DFT results

According to PBEsol on r2SCAN+rVV10 geometries, a vacuum-separated Hf0.5Zr0.5O2 (111) slab containing 5 cation planes and constructed from the non-centrosymmetric orthorhombic structure (space group Pca2_1) (polar axis c, Hf and Zr in alternate planes, with 1 × (O replaced by N on the positive face and H⁺ added on the negative face) per 45 Å² cell) (remark: not checked against measurements; sensitive to the arrangement of H) has a vacuum level at the polarization's positive face minus that at its negative face of 0.49 eV.